{"compound": "conversion of an adsorbed C5 ring to adsorbed CCCCC on Ru(10-15)", "system": "ring-C5: a ring of bare carbon atoms", "method": "r²SCAN+rVV10//rev-vdW-DF2", "remark": "the same calculation in rev-vdW-DF2 missed its lab check", "activation energy (E_a) relative to the adsorbed reactant state [eV]": 0.16}
{"compound": "elementary step CH3C(C)N* + * → CH3CC* + N* on Mo(321)", "method": "rev-vdW-DF2", "remark": "this method missed its lab check", "activation energy (E_a) relative to the adsorbed reactant state [eV]": 0.82}
{"compound": "elementary step CCHCHCCCHO* + * → CCHCHCCCO* + H* on Rh(211)", "method": "RPBE//rev-vdW-DF2", "activation energy (E_a) relative to the adsorbed reactant state [eV]": 0.78}